With HSE, we obtain for Be on C's site next to N on C's site in C (Fd-3m) (charge 0, spin 1/2, about Cs symmetry, nucleus: C with 4 C at 1.53 to 1.56 Å, 2.42 Å from the atom with the most spin, mean of 2 alike) a principal ¹³C hyperfine value (smallest in size) of 14.7 MHz, a principal ¹³C hyperfine value (middle in size) of 14.8 MHz, a principal ¹³C hyperfine value (largest in size) of 30.8 MHz and a core-polarization part of the isotropic ¹³C hyperfine coupling of -5.41 MHz.